At the r2SCAN meta-GGA level, the (331) surface of Co2HfGe (space group Fm-3m) shows a vacuum work function of 4.27 eV.
At the HSE06 hybrid DFT level, LiAlW2N4 (lithium aluminum tungsten nitride) (space group Pnnm, no. 58) shows a computed direct band gap of 2.33 eV.
At the r2SCAN meta-GGA level, HgAuTe2 (mercury gold telluride) (space group R-3m, no. 166) (type: chalcopyrite) shows a relative total energy ΔE of the chalcopyrite structure of -27 meV/atom.
At the HSE06 hybrid DFT level, Hg2W9O27 (mercury tungsten oxide) (space group P-62m, no. 189) shows a volume of 14.3 A^3/atom.
At the r2SCAN meta-GGA level, Sc3NbN4 (scandium niobium nitride) (space group P3m1, no. 156) shows a net spin moment of 0.00 μ_B/atom.
According to r²SCAN+rVV10, TiIr2O7 (space group Pnna) has a formation energy of -1.53 eV per atom.
According to r2SCAN meta-GGA, Cr6Co3NiSi2C2 (space group Ima2) has a volume of 10.5 A^3/atom.
According to r2SCAN meta-GGA, Sc4B3Bi (space group C2/m, no. 12) (remark: the magnetic order is undecided) has a largest site-resolved magnetic moment of 0.70 μB, a Js of 0.00 T and a magnitude of the spin polarisation of the Fermi-level density of states of 0.00 %.